DFT results

crystal	space group	functional	formation energy [eV/atom]
AlN2Y	P3121, trigonal	r²SCAN	-1.7